Be1 Se1 Te1 Zn1 (space group P3m1) by optB88-vdW (remark: doubtful) → lowest optical phonon frequency at Γ (imaginary shown as negative) 59.67 1/cm
scandium gallium aluminum nitride Sc3Ga2Al3N8 (space group Cm) by r2SCAN → E_form -1.35 eV/atom
Ag1 Ga1 H4 O4 (space group P2/m), at 2 GPa by HSE06@PBE → calculated minimum vertical band gap 2.893 eV
scandium vanadium carbide ScVC2 (space group R-3m), under biaxial strain of +2.4% in the (10-10) plane by PBE → density of states within about 0.2 eV of the Fermi energy 0.227 states/eV per atom, average Fermi velocity 4.148 10⁵ m/s, E_strain 16.08 meV atom⁻¹, mean in-plane stress (negative in compression) 10.24 GPa
PtNi4 (space group R-3m), +2% biaxial strain in the (0001) plane, other dimensions held by PBE → magnetic moment 0.61 Bohr magnetons per atom
ReO3-type tungsten trioxide by WC → energy difference ΔE with respect to the Im-3 phase 0.14 meV atom⁻¹
intermetallic TaWCo6 (space group P-6m2), under biaxial strain of -1% in the (10-10) plane by PBE (remark: doubtful) → magnetic moment 0.19 Bohr magnetons per atom
ordered W0.5Mo0.5Si2 (space group P2), under biaxial strain of +1% in the (100) plane by PBEsol → V/N 13.5 A^3/atom